First-principles data

a zero-bias junction of w-Al0.67Sc0.33N(0001) with Ti-terminated TiN(111) on both sides (8 cation planes thick, ordered alloy with zigzag chains of the rarer cation, rock-salt TiN strained to fit the film, abrupt single-domain model, polarized from bottom to top, with one added N atom in the layer of cation plane 7 from the bottom, one per 55 Å², neutral cell, planes counted from the interface that the polarization points away from) was studied in r²SCAN+rVV10 (remark: not checked against measurements; the electrode is strained by up to 5.6%; the defect may be spread over several sites), where its mean cation Bader charge in cation plane 7 equals 2.22 e and its mean cation Bader charge in cation plane 8 equals 1.71 e.
the reaction C2H4* → 2 CH2* on Si-terminated PtSi(011) (axes b < a < c) precovered with 15.8 Si per nm² (surface cell area 1.58 nm²) was studied in harmonic transition-state theory on r²SCAN+rVV10//rev-vdW-DF2 (remark: the same calculation in rev-vdW-DF2 missed its lab check on clean surfaces' barriers; the barrier may be too high, as the path starts above the reactants' lowest state; the surface itself rearranges; the search may have missed a lower arrangement of the layer), where its log10 of the backward rate constant in s⁻¹ (300 °C, per site at unit coverages) equals -8.9 and its log10 of the reaction probability per collision from the gas (300 °C) equals -8.5.